First-principles data

[r2SCAN+U+rVV10] CsRbCo2Cl6 in C2/c: shortest Co–Cl bond length = 2.22 Å, shortest Rb–Cl bond length = 3.25 Å, shortest Cs–Cl bond length = 3.43 Å
[r²SCAN] PdSnAs in F-43m: cell volume per atom = 21 Å³/atom
[r²SCAN] Ti2Ni2RhIrAl2 in P-4m2, no. 115: average atomic basin volume of titanium from Bader analysis = 9.0 Å3, average atomic basin volume of nickel from Bader analysis = 14.6 Å3, average atomic basin volume of rhodium from Bader analysis = 22.7 Å3, average atomic basin volume of iridium from Bader analysis = 25.5 Å3, average atomic basin volume of aluminum from Bader analysis = 6.2 Å3
[r²SCAN] LaLuCu2O2S2 in P4mm, no. 99: hole effective mass in the ab plane = 0.92 m_e, hole eff. mass (c direction) = 3.9 m_e